Calculated properties

According to HSE06 hybrid DFT, an adatom of Au on free-standing monolayer GaSe (remark: such sites, shapes and spins missed their lab check) has a net spin polarization N_↑ − N_↓ in the +1 charge state of 0.0 μB, a nearest-neighbor distance of the Au atom (to Se) in the +1 charge state of 2.69 Å, a z(Au) − z(outer atomic plane), charge state q = +1 of 1.59 Å, an Au Bader charge, charge state +1 of 0.23 e, a net spin polarization N_↑ − N_↓ in the 0 charge state of 1 μB and a nearest-neighbor distance of the Au atom (to Se) in the 0 charge state of 2.59 Å.
According to HSE06 hybrid DFT, a vacancy of S in free-standing monolayer 1T-HfS2 (remark: such sites, shapes and spins missed their lab check) has a net spin polarization N_↑ − N_↓ in the +2 charge state of 0.0 μB.